Crystal & System & Theory & Remark & Result \\
\hline
amorphous SiO₂ with 4.1 OH per 100 Å² of surface & reaction O-[C4H12NSi]* + Hf(NEtMe)4 → O-Hf(NEtMe)3* + [C4H12NSi]NEtMe (Hf(NEtMe)4 = tetrakis(ethylmethylamido)hafnium) at a full inhibitor layer of bis(dimethylamino)dimethylsilane (bound by SiMe2(NMe2)2 + H* → SiC4H12N* + C2H7N; 2.1 per nm²), less one molecule per cell,, at a gas pressure of 10 Pa, in a 1.45 nm² simulation cell & transition-state theory on HSE06-D3(BJ)//r2SCAN+rVV10 & not checked against measurements; one patch of a glass that a learned potential made; the reference layer relaxed to a lower form; the slab has a lower form; with estimated vibrations & log10 of the first-order rate constant for reaction of the adsorbed species, in s⁻¹, at 250 °C -8.0 \\
amorphous HfO₂ with 6.7 OH per 100 Å² of surface & reaction O-H* + Ru(tmm)(CO)3 → O-Ru(CO)3(tmm·H)* (Ru(tmm)(CO)3 = tricarbonyl(trimethylenemethane)ruthenium) at a full inhibitor layer of aniline (bound by aniline + OH* → C6H6N* + H2O; 4.2 per nm²), less one molecule per cell,, at a gas pressure of 10 Pa, in a 1.19 nm² simulation cell & transition-state theory on ωB97M-V//r2SCAN+rVV10 & not checked against measurements; one patch of a glass that a learned potential made; with estimated vibrations & log10 of the first-order rate constant for reaction of the adsorbed species, in s⁻¹, at 250 °C -17.8 \\
a-Si₃N₄ with an areal density of 4.3 per nm² for NH₂ and 4.3 per nm² for NH & reaction Mo(MeCp)(CO)2(NO) → Mo(MeCp)(CO)(NO)* + CO (Mo(MeCp)(CO)2(NO) = dicarbonyl(methylcyclopentadienyl)(nitrosyl)molybdenum) at a full inhibitor layer of acetylacetone (enol) (bound by Hacac + NH2* → C5H7O2* + NH3; 3.4 per nm²), at a gas pressure of 10 Pa, in a 1.16 nm² simulation cell & transition-state theory on HSE06-D3(BJ)//r2SCAN+rVV10 & not checked against measurements; from a constrained structure, not a true saddle; its edge-sharing tetrahedra may be unusually reactive; one patch of a glass that a learned potential made; the slab has a lower form; with estimated vibrations & log10 of the first-order rate constant for reaction of the adsorbed species, in s⁻¹, at 250 °C -34.2 \\
amorphous Al₂O₃ with 7.2 OH per 100 Å² of surface & reaction O-[C3H9Si]* + HfCl4 → O-HfCl3* + [C3H9Si]Cl at a full inhibitor layer of (dimethylamino)trimethylsilane (bound by SiMe3(NMe2) + H* → SiC3H9* + C2H7N; 2.7 per nm²), less one molecule per cell,, at a gas pressure of 10 Pa, in a 1.11 nm² simulation cell & transition-state theory on optB88-vdW//r2SCAN+rVV10 & not checked against measurements; one patch of a glass that a learned potential made; the slab has a lower form; with estimated vibrations & log10 of the first-order rate constant for reaction of the adsorbed species, in s⁻¹, at 250 °C -4.2 \\
TiN(100) (clean surface) & reaction [C6H6N]* + WF6 → F* + [C6H6N]WF5 at a full inhibitor layer of aniline (bound by aniline → C6H6N* + ½ H2; 4.5 per nm²), at a gas pressure of 10 Pa, in a 1.78 nm² simulation cell & transition-state theory on optB88-vdW//r2SCAN+rVV10 & not checked against measurements; from a constrained structure, not a true saddle; other bonds change too; the top may be a constrained point on the way into the layer; with estimated vibrations & log10 of the first-order rate constant for reaction of the adsorbed species, in s⁻¹, at 400 °C -1.4 \\